r2SCAN gives a neutral Ge vacancy defect (site 2 of 2) in LuGe₂TaO₈ (space group I4̄) (24-atom cell) a total magnetic moment per cell of 4 μB and a max. atomic spin moment m_s of 0.765 μB.
PET-MAD-S 1.6 (machine-learned potential) predicts that a neutral Ti vacancy in YTiPt6 (space group P4/mmm) (32-atom cell, from the pure elements) has a defect formation energy of 4.07 eV.
PBEsol predicts that a Ni-on-Rh substitution in YRhAl₄Ge₂ (space group R3̄m) (1 in 4) has an electronic density of states near the Fermi level (within about 0.4 eV) of 0.269 states/eV per atom.
PBEsol predicts that a neutral Ge vacancy defect (site 2 of 3) in ZrNi₆Ge₆ (space group P3̄1m) (39-atom cell) has an average outward displacement of the defect's nearest neighbors of 0.045 Å and a largest displacement of a host atom of 0.098 Å.
r2SCAN-L predicts that Sn substituting for Ga in Ba5InGa2 (space group Fmmm) (1 in 8) has an electronic density of states near the Fermi level (within about 0.4 eV) of 1.095 states/eV per atom.
MACE-MPA-0+D3(BJ) (machine-learned potential) gives Ba2AuN (space group R-3m) (remark: without LO-TO splitting) a top zone-centre optical mode of 285 1/cm.
HSE06 gives Fe₃Co₂Pd(110) (space group P4/mmm) (5.8 Å film) (remark: doubtful: it includes the strain energy of another functional's geometry) an E_surf of 2.06 J/m2.
PBEsol predicts that a neutral Al vacancy defect in YbCuAl₂ (space group C2/m) (36-atom cell, from the pure elements) has a defect formation energy of 1.78 eV.
HSE06 gives a (110)-oriented film of Sc₅NiAg₄ (about 9 Å thick (on the ordered crystal's own axes)) a calculated E_gap of 0.00 eV.
r2SCAN gives NbMoIr₄Al₂ (space group P4/mmm) an electronic density of states near the Fermi level (within about 0.4 eV) of 0.391 states/eV per atom.
LDA predicts that Mg₂ZnO₃(010) (space group Ama2) (4.0 Å film) has an electron affinity χ of 3.74 eV.
PBEsol predicts that AuCu₆In₂ (space group C2/m) has a volume per atom of 14.0 Å3/atom.
r2SCAN predicts that Hf₅RhSb₂(101) (space group I4/mcm) (4.9 Å film) has an E_surf of 1.41 J/m2.
LDA gives substitutional Sb (site 2 of 4) in Te (space group P2₁2₁2₁) (1 in 32) (remark: doubtful: it includes the strain energy of another functional's geometry) a substitution energy of 0.26 eV.
r2SCAN predicts that ordered Mg₀.₇₅Cd₀.₂₅Se₀.₂₅Te₀.₇₅ (space group Amm2) has a K_0 of 41 GPa.
HSE06 gives a neutral native Ge interstitial in GeSi₄C₂ (space group Cm) (42-atom cell, from the pure elements) (remark: doubtful: it includes the strain energy of another functional's geometry) a defect formation energy of 2.58 eV.